Calculated properties

| Crystal | System | Theory | Remark | Result |
|---|---|---|---|---|
| substitutional Te on the Mo site in freestanding 2H-MoTe<sub>2</sub> monolayer | - | HSE06 | may be a broken-symmetry spin state; such sites, shapes and spins missed their lab check | net spin magnetic moment (q = -1) 1 Bohr magnetons; net spin magnetic moment (q = -2) 0.0 Bohr magnetons |
| an O vacancy with added N near the interface of amorphous Al2O3 on amorphous InGaZnO4 | 0.2 Å into the amorphous InGaZnO4 from interface 1 | HSE06 | one site in one model | net spin moment, q = +4 1 Bohr magnetons; length of the shortest bond formed by the N atom, with O, charge state +4 1.275 Å; partial charge of the nitrogen atom from intrinsic atomic orbitals, charge state +4 0.13 e; largest atomic Hirshfeld spin population, on N, charge state +4 0.49 Bohr magnetons |
| an O vacancy with added NH near the interface of amorphous SiO2 on amorphous InGaZnO4 (model 2) | 3.2 Å into the amorphous InGaZnO4 from interface 1 | HSE06 | one site in one model; the passivant doesn't stay bonded at the defect | net spin moment, q = +2 0.00 Bohr magnetons |
| V_O near the SiO<sub>2</sub>/Si(001) interface | 3.1 Å deep in the a-SiO<sub>2</sub> layer measured from interface 2, bonded to 2 Si | HSE06 | one site in one model; the defect moves or rebonds away from this site | net spin moment, q = -2 0.00 Bohr magnetons; minimum silicon–silicon separation across the vacancy in the -2 charge state 4.88 Å |